Relaxed structures from a DFT study of interstitial P in MgZn7Se8 (F-43m)

They can include metastable forms and reference structures, such as a clean host or a free molecule. Learned potentials proposed many of the starting structures, and made any amorphous part.

A periodic cell (Mg8PSe64Zn56, atomic moments summing to 0.5 μB), relaxed in r2SCAN:
129
Lattice="-11.4043 0 11.4043 0 11.4043 11.4043 -11.4043 11.4043 0" pbc="T T T"
Zn -2.86 2.848 0.012
Zn -5.71 8.55 2.85
Zn -11.298 8.663 2.825
Zn -8.585 11.382 2.829
Zn -2.86 0.014 2.864
Zn -0.012 2.845 2.855
Zn -5.717 2.862 2.868
Zn -8.562 5.714 2.858
Zn -2.863 5.705 2.858
Se -4.288 4.282 4.29
Se -7.136 7.133 4.286
Se -9.949 10.016 4.318
Se -12.848 12.837 4.294
Zn -8.554 2.852 5.718
Zn -2.867 2.865 5.719
Mg -11.372 5.711 5.745
Zn -5.711 5.713 5.715
Zn -2.857 8.549 5.71
Zn -8.538 8.567 5.728
Mg -17.108 11.401 5.711
Zn -11.431 11.412 5.721
Zn -8.596 14.237 5.714
Mg -11.408 17.106 5.713
Se -7.131 4.28 7.141
Se -4.285 7.133 7.144
Se -12.85 9.959 7.129
Se -9.916 7.176 7.195
Se -7.144 9.963 7.18
Se -10.011 12.818 7.156
Se -15.655 12.864 7.17
Se -12.875 15.656 7.176
Zn -14.259 11.397 8.547
Zn -5.708 2.855 8.559
Zn -8.532 5.714 8.583
Zn -2.859 5.716 8.568
Zn -11.411 8.562 8.56
Zn -5.71 8.561 8.575
Zn -0.025 8.572 8.573
Zn -19.936 11.386 8.57
Zn -8.56 11.409 8.563
Zn -2.88 11.414 8.561
Zn -11.427 14.261 8.568
Zn -8.625 17.125 8.625
Zn -11.312 2.79 8.669
Se -12.87 12.844 9.948
Se -9.958 4.299 10.014
Se -12.855 7.123 9.955
Se -7.134 7.156 9.982
Se -9.944 9.942 9.953
Se -15.687 9.965 9.961
Se -4.284 9.983 9.996
Se -18.528 12.824 9.982
Se -7.119 12.824 9.979
Se -15.652 15.648 9.952
Se -9.997 15.658 10.005
Se -12.843 18.542 9.997
Zn -8.587 2.825 11.382
Zn -11.443 5.706 11.398
Zn -14.272 8.538 11.385
Zn -19.936 8.56 11.389
Zn -8.553 8.55 11.409
Zn -2.869 8.564 11.422
Zn -17.105 11.385 11.386
Mg -11.4 11.399 11.408
Zn -5.707 11.411 11.42
Zn -14.257 14.254 11.382
Zn -8.535 14.25 11.407
Mg -17.095 17.08 11.444
Zn -11.376 17.126 11.38
Mg -5.711 17.104 11.404
Mg -11.42 22.789 11.406
Se -12.845 4.273 12.839
Se -10.016 7.138 12.811
Se -12.877 9.934 12.838
Se -18.529 9.977 12.827
Se -7.119 9.967 12.834
Se -15.671 12.808 12.814
Se -4.29 12.837 12.849
Se -18.654 15.642 12.801
Se -12.751 15.647 12.757
Se -9.957 18.549 12.817
Se -15.656 7.156 12.863
Se -21.377 12.849 12.857
Se -9.921 12.845 12.855
Se -7.167 15.652 12.873
Se -15.626 18.546 12.905
Se -12.876 21.358 12.876
Zn -17.26 14.095 14.126
Zn -13.921 17.29 14.089
Zn -8.599 5.71 14.233
Zn -11.431 8.555 14.25
Zn -14.26 11.37 14.249
Zn -8.537 11.396 14.262
Zn -11.363 14.248 14.251
Zn -17.107 19.959 14.288
Se -15.652 9.936 15.649
Se -12.752 12.745 15.647
Se -21.363 15.644 15.648
P -16.665 15.69 15.637
Se -12.871 7.157 15.655
Se -10.006 9.993 15.661
Se -18.653 12.793 15.66
Se -7.163 12.861 15.662
Se -9.946 15.648 15.661
Se -18.685 18.654 15.656
Se -12.682 18.713 15.654
Se -15.645 21.346 15.658
Se -14.574 16.08 16.089
Zn -8.636 8.623 17.138
Mg -17.102 11.416 17.095
Zn -11.38 11.377 17.131
Zn -14.267 19.922 17.09
Zn -17.446 17.205 17.189
Zn -13.93 14.075 17.285
Se -12.851 9.986 18.546
Se -15.639 12.894 18.547
Se -15.732 18.485 18.49
Se -9.955 12.806 18.554
Se -18.668 15.658 18.64
Se -21.382 18.577 18.593
Se -18.564 21.346 18.571
Se -12.693 15.625 18.733
Zn -14.274 17.083 19.931
Zn -17.09 19.934 19.929
Zn -17.114 14.28 19.962
Se -18.562 18.567 21.345
Se -12.878 12.843 21.372
Se -15.65 15.643 21.355
Se -21.35 21.348 21.357

A periodic cell (Mg8PSe64Zn56, charge +2, atomic moments summing to 0.6 μB), relaxed in r2SCAN:
129
Lattice="-11.4043 0 11.4043 0 11.4043 11.4043 -11.4043 11.4043 0" pbc="T T T"
Zn -1.086 2.907 2.8
Zn -8.549 5.699 2.859
Zn -3.054 5.855 2.924
Zn -5.725 8.579 2.891
Zn -8.383 11.264 3.044
Se -4.32 4.278 4.301
Se -7.133 7.129 4.29
Se -9.969 9.949 4.308
Se -12.999 12.725 4.386
Zn -8.554 2.855 5.703
Mg -11.389 5.693 5.701
Zn -5.731 5.725 5.741
Mg -0.021 5.698 5.677
Zn -14.239 8.54 5.708
Zn -8.533 8.524 5.748
Zn -2.829 8.538 5.731
Zn -2.957 2.887 5.8
Mg -5.602 11.337 5.769
Zn -11.346 11.363 5.753
Zn -8.382 14.073 5.84
Se -7.14 4.276 7.143
Se -4.261 7.118 7.14
Se -12.824 9.979 7.133
Se -12.835 15.632 7.14
Se -9.949 7.148 7.176
Se -7.142 9.929 7.179
Se -15.68 12.837 7.196
Se -9.966 12.806 7.16
Zn -5.684 2.882 8.546
Zn -14.24 5.712 8.532
Zn -5.723 14.217 8.53
Zn -14.219 17.117 8.55
Zn -8.545 5.712 8.558
Zn -5.685 8.536 8.573
Zn -17.109 8.556 8.556
Zn -11.389 8.556 8.554
Zn -14.244 11.406 8.572
Zn -8.531 11.363 8.585
Zn -2.829 11.378 8.572
Zn -11.398 14.26 8.582
Zn -8.566 17.109 8.567
Se -18.475 12.795 9.94
Se -12.845 12.856 9.948
Se -15.603 15.644 9.928
Se -9.976 4.258 9.994
Se -12.831 7.137 9.972
Se -7.155 7.149 9.958
Se -9.946 9.932 9.958
Se -15.675 9.975 9.975
Se -4.261 9.967 9.99
Se -7.133 12.82 9.98
Se -9.969 15.676 9.985
Se -12.799 18.53 9.984
Zn -8.36 2.928 11.264
Zn -3.045 14.187 11.261
Mg -11.417 0.03 11.416
Zn -11.382 5.737 11.373
Zn -14.242 8.578 11.399
Zn -8.544 8.552 11.397
Zn -17.067 11.401 11.421
Mg -11.389 11.406 11.413
Zn -5.728 11.369 11.384
Zn -14.227 14.258 11.403
Zn -8.549 14.251 11.413
Mg -17.015 17.148 11.364
Zn -11.395 17.097 11.418
Mg -5.734 17.114 11.395
Zn -14.217 19.967 11.398
Zn -8.567 19.95 11.409
Se -13.231 4.483 12.634
Se -9.976 7.115 12.848
Se -15.727 7.24 12.828
Se -18.527 9.977 12.826
Se -7.139 9.966 12.832
Se -15.643 12.818 12.832
Se -4.318 12.807 12.83
Se -18.458 15.666 12.85
Se -12.819 15.675 12.838
Se -9.971 18.53 12.838
Se -12.852 9.94 12.864
Se -21.083 12.829 12.931
Se -9.936 12.862 12.865
Se -7.162 15.65 12.864
Se -15.602 18.585 12.867
Se -12.833 21.376 12.882
P -10.281 3.53 13.57
Zn -8.362 5.846 14.183
Zn -5.682 8.565 14.226
Zn -2.953 11.313 14.225
Zn -11.404 8.579 14.261
Zn -14.227 11.398 14.269
Zn -8.554 11.408 14.255
Zn -17.013 14.258 14.257
Zn -11.388 14.256 14.258
Zn -5.74 14.254 14.259
Zn -14.227 17.112 14.256
Zn -11.398 19.935 14.258
Se -12.86 7.142 15.625
Se -9.934 15.646 15.649
Se -15.604 9.916 15.651
Se -9.977 9.977 15.682
Se -18.429 12.824 15.69
Se -12.814 12.828 15.683
Se -7.169 12.86 15.653
Se -21.102 15.582 15.68
Se -15.641 15.681 15.695
Se -18.473 18.574 15.718
Se -12.845 18.565 15.659
Se -15.676 21.316 15.676
Zn -8.564 8.574 17.114
Zn -11.402 11.406 17.107
Mg -5.724 11.402 17.109
Zn -14.226 14.243 17.116
Zn -17.064 17.095 17.113
Se -12.809 9.971 18.541
Se -9.978 12.83 18.535
Se -18.525 15.691 18.535
Se -21.353 18.538 18.536
Se -15.674 18.539 18.539
Se -15.604 12.86 18.595
Se -12.852 15.649 18.572
Se -18.572 21.345 18.574
Zn -8.564 11.402 19.942
Zn -11.405 14.251 19.936
Zn -22.795 19.956 19.964
Se -15.721 15.682 21.271
Se -18.584 18.578 21.342
Se -12.858 12.886 21.373
Se -21.353 21.381 21.38

A periodic cell (Mg4PSe32Zn28, charge -1), relaxed in r2SCAN with forces of up to 0.19 eV/Å left:
65
Lattice="0 11.4043 0 -11.4043 0 0 0 0 11.4043" pbc="T T T"
Se -1.502 4.446 1.221
Se -10.002 1.491 1.424
Se -4.313 1.462 1.357
Se -7.205 4.273 1.386
Se -9.991 7.137 1.363
Se -4.301 7.221 1.376
Se -1.469 9.93 1.415
Se -7.16 10.015 1.386
Zn -0.185 2.936 2.676
Zn -8.613 0.036 2.827
Zn -5.749 2.885 2.781
Zn -8.584 5.721 2.804
Zn -2.925 5.736 2.751
Zn -0.036 8.509 2.804
Zn -5.742 8.585 2.803
Zn -2.861 11.383 2.82
P -1.942 1.842 3.726
Se -9.975 4.272 4.118
Se -7.19 1.474 4.193
Se -4.452 4.444 4.179
Se -1.495 7.132 4.186
Se -7.157 7.156 4.205
Se -9.92 9.856 4.217
Se -4.266 9.928 4.202
Se -0.375 1.621 5.315
Zn -2.999 2.93 5.481
Mg -5.715 0.014 5.648
Zn -8.672 2.808 5.642
Mg -0.028 5.658 5.649
Zn -2.884 8.514 5.641
Zn -5.809 5.763 5.674
Zn -8.524 8.5 5.686
Zn -11.089 10.97 6.011
Se -4.25 1.493 7.072
Se -7.18 4.277 7.053
Se -1.557 4.277 7.108
Se -9.953 7.13 7.118
Se -4.316 7.132 7.077
Se -7.131 9.918 7.128
Se -1.465 9.839 7.173
Se -9.698 1.371 7.38
Zn -0.036 2.808 8.406
Zn -2.857 0.033 8.469
Zn -5.735 2.857 8.46
Zn -8.566 5.669 8.521
Zn -2.873 5.736 8.502
Zn -5.683 8.546 8.523
Zn -11.376 8.491 8.565
Zn -8.368 11.302 8.71
Se -1.479 1.47 9.884
Se -10.025 4.27 9.907
Se -4.291 4.262 9.859
Se -7.178 7.167 9.887
Se -1.463 7.158 9.933
Se -9.944 9.92 9.95
Se -4.287 10.016 9.922
Se -7.065 1.464 10.014
Zn -2.894 2.885 11.326
Mg -5.723 5.707 11.343
Zn -11.397 5.758 11.291
Zn -2.874 8.587 11.35
Zn -5.686 0.022 11.394
Mg -0.026 0.013 11.366
Zn -8.605 2.863 11.364
Zn -8.543 8.539 11.384

A periodic cell (Mg8PSe64Zn56, charge -1), relaxed in r2SCAN:
129
Lattice="-11.4043 0 11.4043 0 11.4043 11.4043 -11.4043 11.4043 0" pbc="T T T"
Mg -5.685 5.672 0.012
Zn -8.517 8.523 0.044
Zn 0 2.839 2.841
Zn -2.855 5.668 2.843
Zn -8.553 5.703 2.865
Zn -5.68 8.536 2.872
Se -4.288 4.249 4.269
Se -7.123 7.127 4.276
Se -9.982 9.975 4.262
Se -12.835 12.817 4.266
Zn -2.857 2.838 5.697
Zn -5.728 5.677 5.698
Zn -8.566 8.541 5.695
Zn -2.849 8.5 5.698
Zn -11.406 11.397 5.696
Mg -11.388 17.085 5.713
Se -7.164 4.257 7.095
Se -9.968 7.145 7.134
Se -4.298 7.103 7.118
Se -7.169 9.947 7.138
Se -12.838 9.973 7.119
Se -9.979 12.828 7.119
Se -15.652 12.849 7.157
Se -12.865 15.634 7.158
Zn -5.726 2.859 8.521
Zn -14.236 5.706 8.549
Zn -8.574 5.685 8.532
Zn -2.863 5.696 8.54
Zn -11.409 8.54 8.538
Zn -5.722 8.546 8.534
Zn -8.558 11.395 8.545
Zn -17.057 8.525 8.584
Zn -14.252 11.403 8.56
Zn -11.407 14.248 8.558
Zn -8.523 17.078 8.578
Zn -11.365 19.89 8.607
Zn -19.739 11.284 8.769
Se -10.007 4.257 9.941
Se -7.181 7.155 9.923
Se -9.964 9.946 9.934
Se -4.288 9.989 9.937
Se -15.673 15.654 9.91
Se -12.826 7.128 9.982
Se -15.654 9.965 10.003
Se -7.134 12.827 9.964
Se -12.867 12.864 9.954
Se -9.967 15.666 9.979
Se -12.851 18.535 9.963
Se -18.435 12.851 10.071
Zn -11.38 17.166 11.343
Zn -8.578 2.863 11.377
Zn -11.404 5.677 11.376
Mg -5.721 5.701 11.38
Zn -14.23 8.536 11.424
Zn -8.57 8.545 11.383
Zn -2.865 8.576 11.373
Mg -11.413 11.403 11.427
Zn -5.72 11.389 11.384
Zn -8.56 14.23 11.424
Zn -2.852 14.23 11.378
Zn -14.279 14.282 11.394
Zn -17.055 11.4 11.451
Se -12.883 15.843 12.681
Se -12.833 4.25 12.815
Se -9.985 7.104 12.806
Se -7.166 9.988 12.814
Se -15.69 12.844 12.813
Se -4.286 12.811 12.814
Se -18.595 15.655 12.835
Se -9.969 18.53 12.833
Se -15.69 18.615 12.811
Se -12.866 21.348 12.846
Se -15.639 7.141 12.867
Se -12.847 9.91 12.879
Se -18.504 9.965 12.852
Se -21.347 12.851 12.853
Se -9.98 12.878 12.881
Se -7.161 15.638 12.862
Zn -11.559 14.34 14.123
Zn -8.561 5.698 14.239
Zn -5.725 8.574 14.231
Zn -2.861 11.392 14.24
Zn -5.724 14.229 14.248
Zn -17.105 14.282 14.225
Zn -14.297 17.159 14.206
Zn -11.416 19.949 14.246
Zn -11.406 8.502 14.255
Zn -19.944 11.405 14.254
Zn -14.227 11.387 14.28
Zn -8.594 11.416 14.269
P -13.312 13.256 15.19
Se -12.859 7.109 15.648
Se -18.548 12.866 15.638
Se -21.346 15.634 15.64
Se -9.948 15.653 15.578
Se -15.822 15.846 15.621
Se -12.871 18.56 15.634
Se -15.659 21.347 15.637
Se -9.89 9.831 15.673
Se -15.628 9.911 15.659
Se -7.18 12.845 15.651
Se -18.539 18.535 15.653
Se -11.746 13.053 16.768
Zn -14.38 14.341 16.942
Mg -17.079 11.404 17.094
Mg -5.716 11.395 17.107
Zn -19.945 14.249 17.098
Zn -8.66 14.184 17.104
Mg -11.424 17.048 17.082
Zn -17.16 17.167 17.124
Zn -19.894 19.89 17.137
Zn -14.26 19.949 17.09
Zn -11.058 10.984 17.452
Se -15.62 12.878 18.524
Se -18.524 15.667 18.537
Se -15.674 18.53 18.537
Se -12.836 9.829 18.617
Se -12.93 15.657 18.558
Se -21.321 18.524 18.586
Se -18.505 21.294 18.594
Se -9.67 12.728 18.839
Zn -11.405 14.189 19.847
Zn -14.238 11.416 19.913
Zn -17.078 14.23 19.941
Se -12.855 12.846 21.326
Se -15.643 15.638 21.343
Se -18.538 18.545 21.371
Se -21.316 21.292 21.405
Mg -11.397 11.397 22.789

A periodic cell (Mg4PSe32Zn28, charge -1), relaxed in r2SCAN with forces of up to 0.12 eV/Å left:
65
Lattice="0 11.4043 0 -11.4043 0 0 0 0 11.4043" pbc="T T T"
Zn -2.655 2.475 0.255
Se -9.96 1.432 1.426
Se -7.183 4.231 1.385
Se -10.054 7.11 1.351
Se -1.496 9.902 1.406
Se -7.213 9.963 1.389
Se -4.366 1.289 1.454
Se -4.331 7.213 1.472
Se -1.252 4.209 1.616
Zn -8.592 5.696 2.746
Zn -5.737 2.852 2.805
Zn -2.897 5.667 2.771
Zn -0.041 8.514 2.804
Zn -5.763 8.588 2.825
Zn -2.868 11.34 2.818
Zn -8.592 11.382 2.824
Zn -11.296 2.775 2.967
Se -1.459 1.38 4.247
Se -7.212 1.456 4.194
Se -9.922 4.276 4.24
Se -4.323 4.269 4.239
Se -7.211 7.139 4.191
Se -1.515 7.158 4.191
Se -10.031 9.959 4.229
Se -4.311 9.987 4.187
Zn -5.792 5.726 5.636
Zn -2.884 8.621 5.58
Zn -8.598 2.845 5.66
Zn -2.907 2.819 5.666
Mg -0.055 5.699 5.654
Zn -8.623 8.522 5.66
Mg -5.774 11.395 5.661
Zn -0.034 11.383 5.675
Se -4.369 7.287 6.91
Se -7.226 4.28 7.021
Se -10.025 1.42 7.084
Se -4.262 1.373 7.106
Se -1.504 4.22 7.098
Se -9.999 7.143 7.123
Se -7.25 9.946 7.103
Se -1.454 9.959 7.065
Zn -3.051 5.705 8.302
Zn -5.745 2.738 8.492
Zn -0.051 2.851 8.519
Zn -8.581 5.69 8.518
Zn -5.799 8.522 8.488
Zn -0.065 8.522 8.514
Zn -2.9 11.316 8.514
Zn -8.626 11.381 8.512
P -4.886 4.67 9.215
Se -7.181 1.37 9.938
Se -1.459 1.362 9.883
Se -10.032 4.261 9.942
Se -1.501 7.105 9.851
Se -7.288 7.229 9.928
Se -10.027 9.944 9.883
Se -4.335 9.92 9.931
Se -3.457 4.509 10.974
Mg -5.738 5.715 11.303
Zn -8.586 2.84 11.356
Zn -0.132 5.658 11.351
Zn -2.895 8.476 11.356
Zn -8.666 8.578 11.359
Zn -5.767 11.324 11.357
Mg -0.019 11.366 11.39

A periodic cell (Mg8PSe64Zn56, charge -1), relaxed in r2SCAN:
129
Lattice="-11.4043 0 11.4043 0 11.4043 11.4043 -11.4043 11.4043 0" pbc="T T T"
Zn -8.564 11.403 2.842
Zn -5.698 2.859 2.857
Zn -2.853 5.692 2.86
Se -7.156 7.149 4.24
Se -4.278 4.277 4.287
Se -9.995 9.978 4.258
Se -12.833 12.825 4.26
Zn -8.537 2.839 5.71
Mg -11.406 5.718 5.698
Zn -5.738 5.73 5.694
Zn -8.572 8.563 5.694
Zn -11.412 11.403 5.69
Mg -5.714 11.409 5.693
Zn -14.257 14.246 5.712
Zn -8.565 14.245 5.685
Mg -11.405 17.087 5.705
Se -4.328 7.309 6.954
Se -7.172 4.273 7.063
Se -12.819 9.957 7.12
Se -7.195 9.976 7.143
Se -15.618 12.798 7.145
Se -10.003 12.843 7.119
Se -9.944 7.164 7.162
Se -12.869 15.639 7.154
Zn -3.017 5.735 8.336
Zn -8.502 5.711 8.549
Zn -5.738 8.561 8.536
Zn -8.572 11.422 8.54
Zn -2.861 11.397 8.546
Zn -17.093 14.183 8.522
Zn -5.709 14.25 8.544
Zn -8.574 17.086 8.548
Zn -11.391 2.855 8.554
Zn -11.393 8.547 8.55
Zn -14.254 11.352 8.551
Zn -11.426 14.27 8.567
Zn -11.435 19.936 8.572
P -4.828 4.704 9.276
Se -9.959 9.965 9.931
Se -12.814 12.77 9.935
Se -12.88 18.511 9.9
Se -9.959 4.274 9.971
Se -12.82 7.113 9.977
Se -7.226 7.25 9.967
Se -15.678 9.931 9.978
Se -4.286 9.979 9.965
Se -18.524 12.79 9.974
Se -7.137 12.831 9.974
Se -9.999 15.674 9.988
Se -14.833 15.948 11.035
Zn -11.387 5.689 11.403
Mg -5.701 5.742 11.357
Zn -14.241 8.532 11.414
Zn -2.866 8.517 11.381
Zn -8.585 8.598 11.408
Zn -17.116 11.356 11.392
Mg -11.369 11.376 11.434
Zn -5.704 11.399 11.394
Mg -0.004 11.395 11.4
Zn -2.85 14.249 11.398
Zn -19.931 14.255 11.392
Zn -8.562 14.26 11.405
Zn -11.509 17.073 11.396
Mg -5.702 17.098 11.399
Zn -8.58 19.939 11.392
Zn -13.989 13.914 11.706
Se -12.831 4.269 12.827
Se -9.97 7.12 12.831
Se -18.559 9.958 12.818
Se -7.13 9.989 12.838
Se -4.281 12.831 12.824
Se -21.348 12.863 12.844
Se -18.543 15.646 12.836
Se -10.015 18.522 12.793
Se -12.874 21.34 12.843
Se -15.648 7.148 12.863
Se -12.84 9.916 12.875
Se -15.702 12.699 12.901
Se -9.911 12.84 12.886
Se -7.162 15.646 12.86
Se -15.683 18.638 12.913
Se -12.608 15.61 13.068
Zn -17.117 8.555 14.24
Zn -2.85 11.395 14.239
Zn -22.805 14.246 14.247
Zn -17.095 14.262 14.228
Zn -19.934 17.087 14.234
Zn -14.251 17.091 14.197
Zn -8.57 17.128 14.223
Zn -11.42 19.947 14.237
Zn -11.381 8.527 14.268
Zn -5.701 8.593 14.282
Zn -14.223 11.361 14.287
Zn -8.528 11.388 14.271
Zn -11.25 14.193 14.418
Se -12.853 7.152 15.646
Se -15.671 9.968 15.617
Se -18.57 12.865 15.63
Se -21.348 15.648 15.631
Se -12.874 18.564 15.639
Se -9.963 9.961 15.692
Se -12.807 12.793 15.717
Se -7.147 12.854 15.652
Se -15.672 15.669 15.662
Se -9.875 15.683 15.709
Se -18.531 18.523 15.678
Se -15.634 21.366 15.664
Zn -14.232 8.632 17.027
Zn -11.383 11.383 17.134
Zn -14.253 14.255 17.096
Zn -17.105 17.087 17.089
Zn -19.955 19.926 17.114
Zn -14.248 19.952 17.095
Mg -17.106 22.792 17.113
Se -12.824 9.98 18.529
Se -9.961 12.817 18.542
Se -18.542 15.667 18.522
Se -15.678 18.514 18.52
Se -15.651 12.862 18.554
Se -12.857 15.642 18.558
Se -21.36 18.554 18.567
Se -18.567 21.327 18.564
Zn -14.25 17.1 19.949
Zn -17.114 19.928 19.948
Zn -19.953 22.785 19.97
Se -12.861 12.859 21.34
Se -15.648 15.641 21.341
Se -18.576 18.542 21.344
Se -21.364 21.339 21.341

A periodic cell (Mg4PSe32Zn28, charge -1), relaxed in r2SCAN with forces of up to 0.21 eV/Å left:
65
Lattice="0 11.4043 0 -11.4043 0 0 0 0 11.4043" pbc="T T T"
Zn -2.843 2.711 0.041
Zn -0.008 5.662 0.033
Zn -8.67 8.563 0.032
Se -4.322 1.356 1.422
Se -1.455 4.219 1.4
Se -9.992 7.082 1.439
Se -4.293 7.132 1.377
Se -1.487 9.933 1.388
Se -7.157 9.963 1.376
Se -9.967 1.442 1.457
Se -7.216 4.194 1.47
Zn -11.389 8.569 2.75
Zn -5.731 2.805 2.828
Zn -0.007 2.874 2.834
Zn -2.912 5.666 2.755
Zn -5.75 8.501 2.773
Zn -8.53 11.395 2.815
Zn -2.843 11.397 2.79
Zn -8.587 5.667 2.867
Se -1.444 7.145 4.04
Se -4.32 9.985 4.111
Se -7.185 1.44 4.246
Se -1.436 1.44 4.216
Se -4.299 4.243 4.215
Se -7.143 7.097 4.239
Se -9.956 9.968 4.208
Se -10.018 4.266 4.273
Zn -2.571 8.883 5.293
Zn -11.223 0.171 5.57
Zn -2.893 2.821 5.677
Zn -8.579 2.871 5.672
Zn -5.711 5.662 5.663
Mg -0.161 5.747 5.715
Zn -8.581 8.51 5.677
Mg -5.74 11.344 5.709
Se -1.174 10.252 7.006
Se -4.285 1.426 7.13
Se -9.922 1.476 7.138
Se -7.204 4.227 7.12
Se -10.008 7.142 7.124
Se -1.54 4.201 7.17
Se -7.193 9.872 7.159
Se -3.048 7.933 7.312
P -4.81 6.582 7.53
Zn -5.767 2.804 8.535
Zn -0.058 2.812 8.53
Zn -8.648 5.651 8.531
Zn -0.129 8.516 8.486
Zn -8.588 11.339 8.532
Zn -2.869 11.31 8.457
Zn -3.037 5.511 8.637
Zn -5.882 8.328 8.583
Se -1.501 1.391 9.903
Se -10.014 9.903 9.91
Se -4.339 9.907 9.898
Se -7.167 1.357 9.964
Se -10.033 4.213 9.974
Se -1.422 7.013 10.029
Se -4.322 4.025 10.093
Se -7.379 7.081 10.062
Zn -2.874 8.512 11.317
Zn -5.683 11.331 11.339
Zn -8.577 2.806 11.379
Mg -5.775 5.642 11.367
Mg -0.008 11.4 11.367

A periodic cell (Mg4PSe32Zn28, charge +3), relaxed in r2SCAN with forces of up to 0.14 eV/Å left:
65
Lattice="0 11.4043 0 -11.4043 0 0 0 0 11.4043" pbc="T T T"
Zn -11.347 5.664 0.01
Mg -5.704 5.749 0.046
Zn -5.783 11.378 0.026
Zn -8.433 8.454 0.124
Se -4.224 1.442 1.41
Se -1.371 4.255 1.409
Se -9.912 7.061 1.439
Se -1.166 10.026 1.377
Se -9.844 1.286 1.466
Se -7.143 4.204 1.451
Se -4.149 7.172 1.474
Se -7.049 9.924 1.477
Zn -11.401 2.824 2.839
Zn -2.768 5.679 2.845
Zn -8.492 5.655 2.889
Zn -5.622 8.508 2.893
Zn -8.437 11.277 2.944
Zn -2.825 0.113 3.022
Zn -5.742 2.937 2.955
Zn -11.163 8.405 2.993
Se -7.148 1.453 4.235
Se -9.913 4.183 4.211
Se -1.406 7.175 4.221
Se -4.147 9.925 4.229
Se -1.34 1.446 4.326
Se -4.223 4.301 4.256
Se -7.081 7.118 4.282
Se -9.914 9.96 4.338
Mg -5.702 11.356 5.649
Zn -8.534 2.832 5.724
Zn -2.818 2.894 5.702
Mg -11.324 5.719 5.679
Zn -5.667 5.693 5.705
Zn -8.491 8.513 5.744
Zn -2.763 8.552 5.719
Zn -11.348 11.388 5.739
Se -4.324 1.52 7.032
Se -7.127 4.292 7.103
Se -1.409 4.281 7.12
Se -4.222 7.143 7.097
Se -1.37 9.988 7.149
Se -9.944 1.405 7.159
Se -9.912 7.188 7.214
Se -7.141 9.95 7.195
Zn -2.922 0.06 8.293
Zn -11.324 2.917 8.482
Zn -5.702 2.889 8.513
Zn -2.817 5.7 8.507
Zn -5.745 8.441 8.46
Zn -8.497 0.039 8.571
Zn -8.532 5.674 8.563
Zn -11.396 8.558 8.579
Se -1.732 1.698 9.704
Se -4.325 4.372 9.879
Se -7.148 7.162 9.948
Se -7.065 1.426 9.973
Se -9.945 4.242 9.993
Se -1.341 7.075 9.954
Se -4.226 9.987 9.958
Se -9.84 9.931 10.114
Mg -2.693 0.08 11.319
Zn -2.923 3.111 11.338
Zn -2.825 8.379 11.288
P -11.14 0 11.397
Zn -8.498 2.829 11.358
